First-principles data

With r²SCAN+rVV10, we obtain for orthorhombic NaCN (sodium cyanide) (space group Imm2) a magnetic moment of 0.00 Bohr magnetons per atom. Calculations on orthorhombic Cs2Se3Zr (space group Cmcm) with HSEsol yield a computed bandgap energy of 2.09 eV. With r²SCAN+rVV10, we obtain for trigonal I2Mg2Se (space group P-3m1) a density of 4.49 g/cm^3, a signed distance to the hull of all other phases (positive above) of 23 meV atom⁻¹ and an E_coh per atom of 3.15 eV/atom. Calculations on scheelite-type calcium selenate with DFT-r2SCAN yield a density of 4.09 g/cm^3, a signed distance to the hull of all other phases (positive above) of -111 meV atom⁻¹ and an E_coh per atom of 4.48 eV/atom. When it is measured, the density is 3.93 g/cm³ (tetragonal). With DFT-PBEsol, we obtain for tetragonal NbSn13 (space group P4/m) a computed bandgap energy of 0.00 eV. Calculations on rhombohedral HfMn2O6Zr (space group R3) with DFT-r2SCAN yield a computed bandgap energy of 2.96 eV. Calculations on Rb3InS3 (space group C2/m) with r²SCAN+rVV10 yield an E_form of -1.28 eV/atom. With DFT-r2SCAN, we obtain for tetragonal Ge2Hf2NbTi (space group P4_2/mmc) a magnetic moment of 0.00 Bohr magnetons per atom.